At the r2SCAN+rVV10 level, a ferroelectric o-phase (Pca21) ZrO2 (001) layer between two grounded Ti-terminated TiN (111) contacts (8 cation planes thick, rock-salt TiN strained to fit the film, abrupt single-domain model, polarization counted from cubic fluorite, with 1/2 O removed and 1/2 F added for each outermost cation at its top interface, polarized away from the top interface, at the interface that the polarization points toward) (remark: not checked against measurements; the film reconstructed here) shows a height of the first electrode layer above the film's outermost cations of 2.60 angstrom, an electrode rumpling (first atomic layer) of 0.28 angstrom, a total Bader charge in the interface-side half of the electrode slab of 5.69 e/nm², a mean Bader charge on the outermost oxygen atoms of the film of -1.42 e and a greatest out-of-plane protrusion of the film's O atoms past its interfacial cation layer of 1.51 angstrom.
At the B3LYP-D4/C-PCM level, the first transition state in the aqueous oxidation of the Si-Si bond of SiF-Si at a corner of a ten-atom cage cut from silicon and capped with H, as on a (111) face (a cluster model of silicon) by H2O2 with NH3 (3 further explicit waters, etchant at 1 mol/L, its parts already together, multistep oxidation; at this point: Si-O forms and H transfer) shows a d(Si–Si) for the bond to the leaving group of 2.347 angstrom, an imaginary-mode frequency νi (magnitude) of 519 cm-1, a length of the partially formed Si-O bond of 3.095 angstrom and an angle between the incoming and leaving groups at the reaction center of 74 °.
According to hybrid DFT (HSE06), a Fe substitutional on In in InAlP2 (space group #115) (remark: this method missed its lab check on levels) has an E_ZPL (electron capture, initial charge 0) of 1.53 eV, an E_rel (e⁻ capture at q = 0) of 0.16 eV, a ⟨ħω⟩ (e⁻ capture, initial q = 0) of 41 meV, a lower bound on the Huang–Rhys factor S for electron capture in charge state 0 of 3.7, a classical electron capture barrier for charge state 0 of 3.04 eV and a peak photon energy emitted if electron capture by the 0 charge state is radiative of 1.37 eV.
At the ωB97M-V/SMD//B3LYP-D4 level, the second transition state in the aqueous cleavage of the B-O bond of B(OH)2-OPO(OH)2 (a cluster model of borophosphosilicate glass) by H3PO4 (3 further explicit waters, etchant at 1 mol/L, associative path; at this point: H transfer) shows a WBI of the B–O bond to the leaving group of 0.70, an IAO charge on the central B atom of 0.90 e and an IAO partial charge of the leaving oxygen atom of -0.85 e.
At the PBEsol ΔSCF on r2SCAN+rVV10 geometries level, a surface Hf atom (bonded to 6 O, and to O of the adsorbate; 1.0 Å below the adsorbate-free surface's top heavy atom) beside the adsorbed product of the step O-Hf(NMe2)3* + H2O → O-Hf(NMe2)2(OH)* + HNMe2 (earlier: Hf(NMe2)4 binds at O-H and loses NMe2 as HNMe2) on hydroxylated monoclinic HfO2(001) surface (7.6 bridging OH/nm²) (θ = 0.95 nm⁻²) (remark: its lab check passed, but had no case like this; the product may have lower forms; less sure for a transition metal in a compound) shows a XPS chemical shift of Hf 4f7/2 from the substrate component of -0.07 eV.
At the hybrid DFT (HSE06) level, a regular Si-Si bond with added H and OH near the interface of Si4O5N2 on Si(001) (1.0 Å into the Si from interface 1) (remark: one site in one model; a lower structure may be missing; not checked against measurements) shows a ΔE_rxn for passivation against H2 and O2 molecules at a mid-gap EF of Si (negative exothermic) of -3.14 eV and a passivation reaction energy (negative if exothermic) from H2O (Fermi level at mid-gap of Si) of -0.53 eV.
According to HSEsol, an Ag substitutional on Zn adjacent to a vacant Zn site in ZnO (ground-state configuration in each charge state) (remark: not checked against measurements) has a defect relaxation volume in charge state -1 at EF = E_VBM of 1.4 Å^3, a relaxation volume at charge -1, Fermi level at the bottom of the conduction band of -1.0 Å^3, a strain derivative of the defect formation energy, dE_f/dε, for biaxial tension in the (001) plane, q = -1, EF at the VBM of -21 meV/%, a strain derivative of the defect formation energy for uniaxial stress along [100] (tensile strain positive), charge state -1, EF at the VBM, minimum over defect orientations of -35 meV/% and a strain coefficient of the formation energy (tension positive) for uniaxial loading along [100] with free lateral relaxation, most positive over orientations, charge -1, Fermi level at EV of 9 meV/%.
At the DFT (r2SCAN) level, RuSi (space group #221) ((110)[001] shear at a constant hydrostatic pressure of 4 GPa, other stress components relaxed, stress and strain relative to the hydrostatic state) (remark: past the first instability in r2SCAN) shows a d(Ru–Si) of the most stretched bond at shear strain γ = 14% of 2.723 angstrom, a d(Ru–Si) of the most stretched bond at shear strain γ = 17.5% of 2.790 angstrom, a d(Ru–Si) of the most stretched bond at shear strain γ = 21% of 2.861 angstrom, a d(Ru–Si) of the most stretched bond at shear strain γ = 24.5% of 2.933 angstrom, a d(Ru–Si) of the most stretched bond at shear strain γ = 28% of 3.006 angstrom and a d(Ru–Si) of the most stretched bond at shear strain γ = 31.5% of 3.078 angstrom.